Simulation summary

| compound | case | method | remark | result |
|---|---|---|---|---|
| c-BN | vacancy–Mg complex ($\mathrm{V_{N}}$–$\mathrm{Mg_{B}}$), charge 0, atom: B with 3 N at 1.50 to 1.53 Å, 1.7 Å from the defect | HSE06 ΔSCF on r2SCAN geometries | such values missed their lab check, which had only other elements | B 1s core-level shift relative to the perfect crystal -0.35 eV |
| bare monoclinic-phase HfO$_{2}$ (001) substrate | B atom (in BF2; bonded to 2 F, and to 2 O of the surface) of reacted BF3 (split into BF2 (on Hf and O) and F (on Hf)), coverage 0.95 × 10¹⁴ cm⁻² | r2SCAN ΔSCF on r2SCAN+rVV10 geometries | not checked against measurements; the surface is metastable, as it has a lower form; other products may be lower | shift in B 1s core ionisation energy relative to boron attached to 3 F in BF$_{3}$ gas -3.70 eV; B 1s XPS shift due to initial-state effects, relative to B with 3 bonded F neighbors in BF$_{3}$ vapor -0.86 eV; final-state relaxation contribution to the B 1s chemical shift from boron bonded to 3 fluorine atoms in the free BF$_{3}$ molecule -2.84 eV |